With RPBE, we obtain for diffusion of the interstitial N along the coincidence interface of tetragonal MoSi2(110) with Ru(0001) (matched at 7:19 surface cells, rotated by 4.2°, Ru strained by 1.6% and 1.3%) (remark: the same calculation in r2SCAN missed its lab check; an idealized interface) a defect segregation energy, E_seg, from the MoSi₂ bulk to the boundary (negative for attraction) of -2.19 eV.